First-principles data

rev-vdW-DF2//r2SCAN+rVV10 predicts that initially unpassivated InP(110) with bromine adsorbed to an areal density of 12.2 atoms/nm² (surface unit cell of 1.47 nm²) (remark: a rebuilt layer, which a real surface needn't reach; r2SCAN+rVV10 missed its lab check on level shifts) has a shift of the vacuum level from the unmodified surface (against the potential deep in the slab) of 0.99 eV.
RPBE gives Ti transport along the (101̄3)/[12̄10] symmetric tilt grain boundary in hexagonal close-packed Ru (remark: the same calculation in r2SCAN missed its lab check) an energy of the substitutional Ti above the most stable state of Ti there of 0.00 eV and an energy of the pair of substitutional Ti and a vacancy on Ru sites above the most stable state of Ti there of 1.75 eV.